{"formula": "Fe4Al3B2", "sg": "P4/mmm", "case": "Si substituting for Al (next to 2 Al, 4 B and 8 Fe), 1 in 12", "xc": "HSE", "remark": "doubtful: it includes the strain energy of another functional's geometry", "substitution energy E_sub [eV]": -0.01}
{"formula": "chalcopyrite copper aluminum disulfide", "case": "lithium-for-copper substitution (Li(Cu)), 1 in 10", "xc": "BEEF-vdW", "remark": "doubtful: it includes the strain energy of another functional's geometry", "substitution energy E_sub [eV]": -2.00}
{"formula": "cubic Laves phase NbCr2", "case": "magnesium-for-niobium substitution (Mg(Nb)), 1 in 8", "xc": "MS1", "substitution energy E_sub [eV]": 0.74}
{"formula": "orthorhombic Ag4Zn2Al", "sg": "Cmmm", "case": "silicon-for-aluminum substitution (Si(Al)), 1 in 4", "xc": "PET-OMAD-S (machine-learned potential)", "substitution energy E_sub [eV]": 0.53}
{"formula": "cubic boron nitride (BN)", "sg": "F-43m", "case": "carbon-for-nitrogen substitution (C(N)), 1 in 27", "xc": "r²SCAN", "substitution energy E_sub [eV]": 4.72}
{"formula": "rhombohedral Ti6CSb", "sg": "R-3", "case": "tin-for-antimony substitution (Sn(Sb)), 1 in 4", "xc": "HSE", "substitution energy E_sub [eV]": 0.48}
{"formula": "trigonal Sc6RuP2", "sg": "P31m", "case": "hafnium-for-scandium substitution (Hf(Sc)) (11-fold site), 1 in 18", "xc": "HSE", "substitution energy E_sub [eV]": -0.03}
{"formula": "WNi7", "sg": "P-6m2", "case": "Co substituting for Ni (site 3 of 3), 1 in 21", "xc": "WC", "remark": "doubtful: it includes the strain energy of another functional's geometry", "substitution energy E_sub [eV]": 0.16}
{"formula": "rhombohedral magnesium telluride (MgTe)", "sg": "R-3m", "case": "arsenic-for-tellurium substitution (As(Te)), 1 in 14", "xc": "SevenNet-l3i5+D3(BJ) (machine-learned potential)", "remark": "doubtful: it relaxed to a cell whose proportions differ from the given one's by over 8%", "substitution energy E_sub [eV]": 1.23}
{"formula": "Pd2InS3", "sg": "P-3m1", "case": "Sn substituting for In, 1 in 6", "xc": "GGA-PBEsol", "substitution energy E_sub [eV]": 0.24}
{"formula": "monoclinic NaCr3O8", "sg": "C2/m", "case": "phosphorus-for-oxygen substitution (P(O)) (site 3 of 3), 1 in 24", "xc": "r²SCAN", "remark": "doubtful", "substitution energy E_sub [eV]": 5.11}
{"formula": "K2NiF4-type Ba2ZrO4", "case": "calcium-for-zirconium substitution (Ca(Zr)), 1 in 5", "xc": "r²SCAN", "substitution energy E_sub [eV]": 7.35}
{"formula": "kesterite-type copper zinc germanium sulfide", "case": "ruthenium-for-zinc substitution (Ru(Zn)), 1 in 4", "xc": "HSE", "remark": "doubtful: it includes the strain energy of another functional's geometry", "substitution energy E_sub [eV]": 2.64}
{"formula": "CaSnO3", "sg": "R-3", "case": "Na substituting for Ca, 1 in 8", "xc": "GGA-PBEsol", "substitution energy E_sub [eV]": 5.07}
{"formula": "In6NPAs4", "sg": "Pm", "case": "Se substituting for As (site 2 of 4), 1 in 8", "xc": "GGA-PBEsol", "substitution energy E_sub [eV]": -0.47}
{"formula": "monoclinic yttrium disilicate (Y2Si2O7)", "sg": "P2_1/m", "case": "lutetium-for-yttrium substitution (Lu(Y)), 1 in 8", "xc": "vdW-DF2", "remark": "doubtful: it includes the strain energy of another functional's geometry", "substitution energy E_sub [eV]": 0.49}
{"formula": "A-type lanthanum oxide", "case": "titanium-for-lanthanum substitution (Ti(La)), 1 in 18", "xc": "BLYP", "substitution energy E_sub [eV]": 2.04}
{"formula": "half-Heusler TiPtGe", "case": "tantalum-for-germanium substitution (Ta(Ge)), 1 in 8", "xc": "r²SCAN", "substitution energy E_sub [eV]": 3.43}
{"formula": "rhombohedral In3Te4", "sg": "R-3m", "case": "gallium-for-indium substitution (Ga(In)) (site 1 of 2), 1 in 12", "xc": "rVV10", "substitution energy E_sub [eV]": 0.23}
{"formula": "tetragonal AgAlSiSe4", "sg": "I-4", "case": "mercury-for-silver substitution (Hg(Ag)), 1 in 5", "xc": "r²SCAN", "substitution energy E_sub [eV]": 1.31}
{"formula": "MgAgZn2", "sg": "I4/mmm", "case": "Ga substituting for Zn, 1 in 16", "xc": "SOGGA", "remark": "doubtful: it includes the strain energy of another functional's geometry", "substitution energy E_sub [eV]": 0.02}
{"formula": "zinc blende beryllium sulfide", "case": "germanium-for-sulfur substitution (Ge(S)), 1 in 27", "xc": "r2SCAN+rVV10", "substitution energy E_sub [eV]": 6.06}
{"formula": "anti-ThCr2Si2-type La2BiO2", "case": "fluorine-for-oxygen substitution (F(O)), 1 in 10", "xc": "HSE", "substitution energy E_sub [eV]": -0.58}
{"formula": "rhombohedral Sc7NiCl12", "sg": "R-3", "case": "calcium-for-scandium substitution (Ca(Sc)) (next to 6 Cl), 1 in 14", "xc": "SOGGA11", "remark": "doubtful: it includes the strain energy of another functional's geometry", "substitution energy E_sub [eV]": -1.68}